Calculated properties

Within PBEsol, ordered Al0.5In0.5GaNAs (Pm, #6) (+3% biaxial strain parallel to (001)) is found to have a lowest zone-center optical phonon frequency (negative if imaginary) of 76.25 cm-1.